| formula | space group | case | method | remark | result |
|---|---|---|---|---|---|
| gas-phase reaction Zr(NHtBu)(NMe2)3 → Zr(NH2)(NMe2)3 + Me2C=CH2 | - | - | PBE0-D3(BJ) | not checked against measurements | molar enthalpy of reaction, Δ_rH_m, at 298 K 76.6 kJ mol⁻¹; reaction entropy at a temperature of 298 K and a pressure of 1 bar 202 J/(mol K) |
| parallel-stacked 3-layer MoSe2 with an AbA BcB AbA sequence | - | stacking listed bottom to top, anions in uppercase, under an out-of-plane electric field D/ε0, positive pointing up, fixed atomic positions | HSE06 on r2SCAN+rVV10 geometries | not checked against measurements | theoretical bandgap at an external field of -2 V/nm 1.394 eV; theoretical bandgap at an external field of 0 V/nm 1.625 eV; theoretical bandgap at an external field of 2 V/nm 1.394 eV |
| one Pt atom on free-standing pristine monolayer h-BN, at 6% biaxial tension | - | - | r2SCAN+rVV10 | not checked against measurements | barrier to cross the sheet from its landing position 3.54 eV |
| gaseous 1,3-dimethylimidazol-2-ylidene (IMe) | - | C atom (bonded to 2 N), one molecule in free space | RPBE ΔSCF on r2SCAN+rVV10 geometries | - | EB(C 1s) (E_vac = 0, calibrated to one experimental line) 289.95 eV; EB(C 1s) − EB(C 1s of C bonded to 4 H in gas-phase CH4) -0.89 eV |
| aqueous cleavage of the Si-Sb bond of SiH2(OH)-SbH2 (a cluster model of antimony-doped silicon) by water | - | 3 additional explicit water molecules, pure water, direct pathway without an adduct | DLPNO-CCSD(T)/CBS//B3LYP-D4 plus ωB97M-V/SMD solvation | this method missed its lab check | relative Gibbs energy of the pre-reactive complex (25 °C, separated reactants as zero) 17.4 kJ mol⁻¹; first-step Gibbs energy barrier relative to the infinitely separated reactants (Si–O bond making, Si–Sb bond breaking and H transfer, 25 °C) 69.7 kJ mol⁻¹; ΔG(separated reactants → intermediate) at 25 °C, with the bond cleaved and a new substituent on the central atom 47.1 kJ mol⁻¹; Gibbs free energy change from the isolated reactants to the second transition state (hydrogen transfer) at 25 °C 47.3 kJ mol⁻¹; Gibbs free energy of the product complex relative to the separated reactants at 25 °C -58.4 kJ mol⁻¹ |
| gas-phase protolysis Ni(acac)2 + N2H4 → Ni(NH2NH)(acac) + Hacac | - | Hacac: acetylacetone (enol), acac: acetylacetonate | ωB97X-V | - | distance between the newly bonded Ni and N atoms in the first product 1.83 Å; Ni–N Mayer bond order in the first product (new bond) 1.44; partial atomic charge (Hirshfeld) on Ni in product 1 0.16 e |
| free-standing (111) slab of monoclinic (P21/c) Hf0.5Zr0.5O2 with 2 cation layers | - | Hf and Zr ordered in alternating planes, 4 × (O → 2 F) per face per 49 Å² surface cell | r2SCAN+rVV10 | not checked against measurements; it may have no barrier to the lower form; only metastable | mean bond length of F bound to 1 cation (at the face with the higher vacuum level) 1.91 Å; mean Bader charge of F bound to 1 cation (at the face with the higher vacuum level) -0.67 e; average metal–fluorine bond distance for F bonded to 2 cations on the side with the higher vacuum level 2.09 Å; mean Bader charge on F atoms coordinated to 2 cations on the higher-vacuum-level face -0.73 e; average metal–fluorine bond distance for F bonded to 3 cations on the side with the higher vacuum level 2.20 Å; mean Bader charge on F atoms coordinated to 3 cations on the higher-vacuum-level face -0.77 e |
| interstitial F at the NiAl(110)/Si-terminated 3C-SiC(111) interface | - | 1.16 nm² of interface per solute atom, surface cell ratio 10:14, relative rotation 10.9°, residual SiC strain 1.4% / -0.6% | r²SCAN | not checked against measurements; an idealized interface, with no sites tried inside the SiC | segregation energy for the energetically preferred site, interstitial solute in bulk NiAl as reference (negative = stable segregation) -2.90 eV |
| beta-Si3N4 (0001) surface, 6.0 NH2/nm² + 6.0 NH/nm² | - | reaction N-ZrCl3* + NH3 → N-ZrCl2(NH2)* + HCl (co-reactant's ligand exchange; following N-H* + ZrCl4 → N-ZrCl3* + HCl; the grafted Zr is bonded to one N and three NH2 of the surface), A = 1.50 nm² per surface cell | transition-state theory on HSE06-D3(BJ)//r2SCAN+rVV10 | r2SCAN+rVV10 missed its lab check on barriers; the products lie above the transition state; the saddle may be that of another motion | decadic logarithm of the rate per available site in 1/s, from the gas phase over the barrier, at 1 Torr and 100 °C -8.2; decadic logarithm of the rate per available site in 1/s, from the gas phase over the barrier, at 1 Torr and 200 °C -5.7; decadic logarithm of the rate per available site in 1/s, from the gas phase over the barrier, at 1 Torr and 300 °C -4.0; decadic logarithm of the rate per available site in 1/s, from the gas phase over the barrier, at 1 Torr and 400 °C -2.8; base-10 logarithm of the rate constant (s⁻¹) at 100 °C, with the adsorbed state as the initial state -4.7; base-10 logarithm of the rate constant (s⁻¹) at 200 °C, with the adsorbed state as the initial state -1.0 |
| amorphous InGaO_x (In/Ga = 1/1) | - | O atom (neighbours Ga at 1.84 Å (which has 4 O), Ga at 1.86 Å (4 O), In at 2.17 Å (5 O)), undefected host, quenched structure no. 3 | HSE06 ΔSCF on r2SCAN geometries | not checked against measurements; a learned potential made the glass | ΔBE(O 1s) relative to the O mean in the defect-free film 0.17 eV |
| CH3C(C)CCH2* → CH3CC* + CH2C* on Ru(0001) | - | - | rev-vdW-DF2 | not checked against measurements | reaction energy with each species adsorbed separately -0.16 eV |
| amorphous In-Ga-Zn oxide (In:Ga:Zn = 3:2:1) | - | O atom (bonded to 3 In and 1 Ga at 1.95 to 2.37 Å), defect-free, quenched sample 1 | r2SCAN with semicore states | such values missed their lab check; a learned potential made the glass | nuclear quadrupole coupling constant C_Q of ¹⁷O 2.15 MHz |
| gas-phase reaction ReO3(NEtMe) → ReO3 + NEtMe | - | - | a collision-limit estimate on CCSD(T)//PBE0-D3(BJ) | not checked against measurements | log10 of an upper bound on the high-pressure rate constant in s⁻¹ at 200 °C -19.6; log10 of an upper bound on the high-pressure rate constant in s⁻¹ at 300 °C -12.8; log10 of an upper bound on the high-pressure rate constant in s⁻¹ at 400 °C -8.0 |
| amorphous InGaZnO4 of low density (5.24 g/cm³) | - | Ga atom (with a share of the trapped electrons; neighbours O at 1.86, 1.87 and 1.92 Å; nearest metal Ga at 2.44 Å; 1.45 Å from the defect) at an O vacancy (charge 0; the missing O was bonded to 2 Ga and 1 Zn; nearest metals Ga at 1.5 Å, Ga at 1.6 Å, Zn at 1.9 Å, Zn at 3.1 Å and Ga at 3.7 Å) | r²SCAN | not checked against measurements; a learned potential made the glass; with the core hole its sign may differ | initial-state gallium 1s core-electron binding energy minus its mean value in the film without defects 0.29 eV; change in the atom's initial-state Ga 1s binding energy on introducing the defect 0.40 eV |
| amorphous multicomponent oxide with In, Ga and Zn cations in a mole ratio of 1:3:6 | - | H atom (neighbours Zn at 1.81 Å (which has 4 O); nearest O at 2.33 and 2.39 Å) with the most spin in its sphere at interstitial H (charge 0; as H on metal; nearest metals Zn at 1.8 Å, Zn at 2.4 Å, Ga at 2.7 Å, Ga at 2.8 Å and In at 3.3 Å) | HSE06 on r2SCAN geometries | a learned potential made the glass; the structure isn't a minimum in HSE06; this form is never the stable one in HSE06 | Fermi contact term of the ¹H hyperfine interaction 1092 MHz; ¹H hyperfine coupling tensor principal component (smallest in magnitude) 1090 MHz; second-strongest principal hyperfine coupling to the hydrogen-1 nucleus 1092 MHz; largest-magnitude eigenvalue of the ¹H hyperfine matrix 1094 MHz |
| amorphous In-Ga-Zn oxide (In:Ga:Zn = 1:2:1) | - | O atom (bonded to 2 Ga and 1 Zn at 1.83 to 1.95 Å), defect-free, quenched sample 2 | r²SCAN | such values missed their lab check; a learned potential made the glass | nuclear quadrupole coupling constant C_Q of ¹⁷O 3.88 MHz; η (EFG) 0.49 |
| C | Fd-3m | N-vacancy pair (NC–VC), charge -2, spin 1/2, about Cs symmetry, nucleus: C with 4 C at 1.53 to 1.55 Å, 2.45 Å from the atom with the most spin, mean of 2 alike, the lower in isotropic coupling's size of 2 such | DD-PBE0 on HSE06 geometries | - | ¹³C Fermi contact term a 21.0 MHz; b(¹³C) (where A∥ = a + 2b) 2.56 MHz; net spin within the atom's Voronoi cell 0.020 electrons |
| the aqueous oxidation of the Ge-H bond of GeH(GeH3)2-H (a cluster model of germanium) by HO2⁻ | - | 4 further explicit waters, etchant at 1 mol/L, one-step oxidation | ωB97M-V/SMD//B3LYP-D4 | this method missed its lab check; probably too high, as this functional overestimates saddles with a long O-O bond | free-energy barrier from the separated reactants for formation of the Ge–O and H–O bonds with cleavage of the Ge–H and O–O bonds at 25 °C 131.1 kJ mol⁻¹ |
| the gas-phase reaction MoOF3 + SiH4 → Mo(O)HF2 + SiH3F | - | - | CCSD(T)//PBE0-D3(BJ) | not checked against measurements | Δ‡H (one step, 298 K, from separated reactants) 11.8 kJ mol⁻¹ |
| gas-phase reaction WCl5 + cyclo[OSiH2OSiH2] → W(OSiH2OSiH2Cl)Cl4 | - | second reactant: a molecular model of a siloxane ring of two Si; surface modeled: silica | transition-state theory with Eckart tunneling on PW6B95-D3(BJ)//ωB97X-D3(BJ) | not checked against measurements; overstated, as the saddle lies below the reactants; strong spin-orbit coupling is left out | log10 k at 100 °C (high-pressure limit, k in cm³ molecule⁻¹ s⁻¹) -9.6; log10 k at 200 °C (high-pressure limit, k in cm³ molecule⁻¹ s⁻¹) -9.6; log10 k at 300 °C (high-pressure limit, k in cm³ molecule⁻¹ s⁻¹) -9.9; log10 k at 400 °C (high-pressure limit, k in cm³ molecule⁻¹ s⁻¹) -10.4 |
| W(110) whose terrace holds 3.5 Cl atoms per nm² | - | etch step *WO + *Cl → WOCl(g) (the W is an adatom, and takes Cl from the terrace), surface area of 1.13 nm² per cell | RPBE//r2SCAN+rVV10 | not checked against measurements; the open-shell product is less sure | net reaction energy after product desorption 4.23 eV; E_des of the gaseous product 5.11 eV; E_des of the product from its lowest-energy adsorbed state found 5.27 eV |
| Al(CH3CH(CH2)CH3)(Me-amd)_ad → Al(Me-amd)_ad + CH3CH(CH2)CH3_ad on a NiAl(110) slab with a mixed Al/Ni top layer | - | Me-amd: N,N'-dimethylacetamidinate | RPBE//rev-vdW-DF2 | this method puts whole depositions too far uphill | reaction energy with each species adsorbed separately 0.38 eV |
| uncovered (110) face of molybdenum | - | surface Mo atom (bonded to 10 Mo, and to Cl of the adsorbate; level with the adsorbate-free surface's top heavy atom; one of 4 alike) beside reacted SiCl2 (split into Si (on Mo) and 2 × Cl (on Mo)), θ = 0.89 nm⁻² | RPBE ΔSCF on r2SCAN+rVV10 geometries | its lab check passed, but had no case like this; other products may be lower | Fermi-referenced Mo 3d5/2 XPS binding energy calibrated to a single measured peak 227.72 eV; EB(Mo 3d5/2) − EB(substrate Mo 3d5/2) -0.18 eV |
| amorphous InZnO_x (In/Zn = 2/1) | - | Zn atom (bonded to 5 O; to 4 O without the defect; 2.00 Å from the defect) at an O vacancy (charge +2; the missing O was bonded to 1 In and 3 Zn; nearest metals Zn at 2.0 Å, Zn at 2.0 Å, Zn at 2.3 Å, In at 2.7 Å and In at 3.3 Å) | r²SCAN | such values missed their lab check; a learned potential made the glass | ⁶⁷Zn NMR quadrupolar coupling parameter C_Q -14.8 MHz; η (EFG) 0.23 |